Compound & Case & Theory & Remark & Result \\
\hline
the reaction Cu(P(CH3)3)(Cp)* → Cu(P(CH3)3)* + (Cp)* on Al-terminated θ-CuAl2(001) precovered with 6.0 C2H5 per nm² & 1.83 nm² cell & r2SCAN+rVV10//rev-vdW-DF2 & the same calculation in rev-vdW-DF2 missed its lab check on clean surfaces' barriers; the surface itself rearranges; it may split as it lands; the saddle has no imaginary mode on a rigid slab; the layer rearranges into a higher form than its reference, and a lower one may exist; the search may have missed a lower arrangement of the layer; getting through the layer probably has a higher barrier & activation barrier from the adsorbed reactant 1.64 eV \\
the reaction WBr5* → WBr4* + Br* on Si-terminated tetragonal WSi2(112) precovered with 5.6 I per nm² & 1.24 nm² cell & optB88-vdW//rev-vdW-DF2 & the same calculation in rev-vdW-DF2 missed its lab check on clean surfaces' barriers; the layer has a lower arrangement that the search missed; the surface itself rearranges; the layer rearranges into a higher form than its reference, and a lower one may exist; may include a further rebuilding of the surface; any barrier to entering the layer is left out & energy of the transition state relative to the gas-phase reactant -0.33 eV \\
a-InZnO (In:Zn = 1:3) & metal with a share of the trapped electrons at interstitial H (charge -1; with two electrons trapped on metals) & r2SCAN ΔSCF & not checked against measurements; a learned potential made the glass; most sites may ionize in a larger cell; some sites include a lasting rearrangement of the glass; most sites are probably less stable than at charge +1 & scatter (1σ) of the core-level Zn 2p binding-energy shift (over 20 sites where that is Zn) 0.30 eV \\
Nb interstitial in hydrogenated amorphous silicon nitride (a-SiN:H, 20 at.% H) & ground-state site in each structural model, averaged over models & DFT (r2SCAN) & not checked against measurements; the glass is a bond-switching model; the guest binds to a flaw of the glass in some cells & transition level above valence band (+3/+2) 0.60 eV \\
amorphous SiO$_{2}$ surface model (OH coverage = 4.1 nm⁻²) & band of the Si-O stretch of OH bonded to Si (mixed with the bend of OH bonded to Si; the lower in wavenumber of 2 such; one mode per cell) at the reacting site after the step O-H* + Si(nPr)Cl3 → O-Si(nPr)Cl2* + HCl, cell area 1.5 nm² & DFT (PBEsol) & such values missed their lab check in r2SCAN+rVV10; one small patch, and a learned potential made the glass; the product may have lower forms & harmonic wavenumber 899 cm-1 \\
amorphous oxide with a metal composition of In:Ga:Zn = 3:2:1 & In atom (with a share of the trapped electrons; neighbours O at 2.10, 2.28 and 2.33 Å; H at 1.86 Å; nearest metal Ga at 2.60 Å; 1.84 Å from the defect) at an O vacancy with one H 2.3 Å away (charge -1; as H on metal; the missing O was bonded to 2 In and 2 Ga; the metals nearest to the vacant site are In at 1.8 Å, Ga at 2.2 Å, In at 2.4 Å, Ga at 2.4 Å and In at 2.8 Å) & DFT (r2SCAN) & such values missed their lab check, which had only other elements; a learned potential made the glass; metals trap two of the electrons, and in HSE06 such forms are almost never as stable as charge +1 & quadrupole coupling C_Q of ¹¹⁵In -371 MHz; field-gradient asymmetry η 0.42 \\
InGaZnO$_{4}$ in the R3m structure with 11.1% B occupancy of the In positions (dopant density 1.4×10²¹ cm⁻³) & crystalline, Ga and Zn in distinct layers, ordered neutral dopants, lattice constants fixed at pristine r2SCAN values, dopant site symmetry m, SOC neglected & DFT (r2SCAN) & not checked against measurements; another form is close in energy, and other methods may prefer it & number of free carriers per dopant in the host's bands 0.00 \\
gaseous HNO3 & name: nitric acid & binary-encounter-Bethe (BEB) theory on Hartree-Fock orbitals with an ωB97M-V threshold & not checked against measurements & electron-impact ionization rate coefficient (Maxwellian electrons, kT = 2 eV) 2.7e-17 m³/s \\
the gas-phase protolysis Co(EtCp)2 + HCl → Co(EtCp)Cl + EtCpH & EtCpH: 1-ethylcyclopentadiene & r2SCAN-D4//ωB97X-D3(BJ) & the same calculation in ωB97M-V missed its lab check on activation energies; part of the path wasn't followed, so the barrier may be higher & activation enthalpy at 298 K (from separated reactants, quartet path) 80.2 kJ/mol \\
monoclinic HfO$_{2}$ & defect pair of Ti replacing Hf and Lu replacing Hf (Ti$_\text{Hf}$–Lu$_\text{Hf}$), charge 0, spin 1/2, about C1 symmetry, nucleus: O with 3 Hf at 2.04 to 2.18 Å, 2.74 Å from the atom with the most spin & PBEsol on HSE06 geometries & - & isotropic ¹⁷O hyperfine coupling a -5.51 MHz; axial ¹⁷O hyperfine coupling b (A∥ = a + 2b) -10.1 MHz; quadrupole coupling eQVzz/h of ¹⁷O -1.37 MHz; net spin on the atom (in its Voronoi cell) 0.065 electrons \\
cobalt at the symmetric [1$\bar{1}$0] tilt boundary Σ3 (112) of fcc copper & Cu-site substitution, solute areal density 6.39 nm⁻² & LDA + Landauer transport & the same calculation in r2SCAN missed its lab check on pure metals' clean boundaries; the solute hardly binds there; the solute's site lies off the boundary plane; the functionals differ widely on the added resistance; what a magnetic solute adds depends strongly on the functional; may not be converged & specific resistance added to the clean boundary's 0.238 fΩ m²; specific resistance 0.339 fΩ m²; mean electron reflection probability 27.7 %; Landauer conductance per area 0.8168 ×10¹⁵ S/m² \\
amorphous In-Ga-Zn oxide (In:Ga:Zn = 2:1:3) & In atom (bonded to 6 O; 3.50 Å from the defect) at an O vacancy holding one H (charge -1; as H on metal; the missing O was bonded to 2 In and 2 Zn; nearest metals Zn at 1.5 Å, In at 1.7 Å, Zn at 2.1 Å, In at 2.5 Å and In at 3.5 Å) & HSE06 on r2SCAN geometries & such values missed their lab check, which had only other elements; a learned potential made the glass; it may ionize in a larger cell; metals trap two of the electrons, and in HSE06 such forms are almost never as stable as charge +1 & quadrupole coupling C_Q of ¹¹⁵In 110 MHz \\